Fe$_{2}$Al$_{3}$Ga (space group C2) was studied in r2SCAN meta-GGA (remark: without LO-TO splitting), where its maximum zone-center phonon frequency (no LO-TO splitting) equals 494 cm⁻¹.